Computed values

Within DFT (LDA), SnCd4SeTe4 (space group No. 160) (with the lattice vectors of SnPb4SeTe4) is found to have a theoretical band-gap energy of 0.00 eV.
Within DFT-HSE06, BiSb (space group No. 160) is found to have a theoretical band-gap energy of 0.16 eV.
Within HSE06@PBE, 8H-SiC (space group No. 186) (biaxially strained by +1% in the (0001) plane) is found to have a theoretical band-gap energy of 2.64 eV. As measured, unstrained SiC (8H, P63mc) has a band gap of 2.86 eV (indirect, exciton gap).
Within DFT-PBEsol, GdRu2Ge2 (space group I4/mmm) (+0.5% biaxial strain in the (001) plane) is found to have a theoretical band-gap energy of 0.00 eV.